Calculations on ordered Hg₀.₅Zn₀.₅S (Cm) with GAM (remark: doubtful) yield a mean electronic relative permittivity of 6.730 and a long-wavelength refractive index (mean over directions) of 2.594.
Calculations on a substitutional Fe impurity at the Te site (Fe_Te) in paratellurite (TeO₂) (1 in 16) with HSE06 hybrid DFT yield a theoretical widest gap near the Fermi level of 1.334 eV, a theoretical gap between filled and empty levels of 1.334 eV, a net spin moment of the cell of 4 μB and a largest spin moment on one atom of 3.246 μB. Experiment gives undoped TeO2 (P41212) an optical gap of 3.5 eV.